Simulation summary

compound	system	theory	remark	chemical shift of the silicon 2p3/2 binding energy relative to Si with 2 H and 2 I neighbours in SiH2I2 vapour [eV]
dried amorphous SiO2, with strained, exposed Si and 1.4 free OH per nm²	Si atom (in HI2Si; bonded to H and 2 I, and to O of the surface) of reacted SiH2I2 (split into HI2Si (on O) and H (on Si)), coverage 0.69 per nm²	HSE06 ΔSCF on r²SCAN+rVV10 geometries	not checked against measurements; one small patch, and a learned potential made the glass; the surface is metastable, as it has a lower form; other products may be lower	-0.08